DFT results

Formula & Space group & System & Theory & Remark & Isotropic ²⁷Al hyperfine coupling a [MHz] & Axial ²⁷Al hyperfine coupling b (A∥ = a + 2b) [MHz] \\
\hline
wurtzite AlN & - & O–Si complex (O_{N}–Si_{Al}), charge -1, spin 1/2, about Cs symmetry, nucleus: Al with 1 O at 1.82 Å and 3 N at 1.90 to 1.98 Å, 2.87 Å from the atom with the most spin, mean of 2 alike & PBEsol on HSE06 geometries & the isotropic part lacks core polarization & 76.6 & 9.76 \\
alpha-Al2O3 & #167 & Cl–Ga complex (Cl_{O}–Ga_{Al}), charge 0, spin 1/2, about C1 symmetry, nucleus: Al with 5 O at 1.78 to 2.00 Å and 1 Cl at 2.13 Å, 4.18 Å from the atom with the most spin & HSE06 hybrid DFT & this charge is never the stable one; the isotropic part lacks core polarization & 11.8 & 0.66 \\